1. Fe2Sc4Si3Ge in Cm: HISS (remark: doubtful: it includes the strain energy of another functional's geometry) energy of mixing from FeSc2Si2 and FeSc2Ge2 in the Immm structure 84.93 meV/atom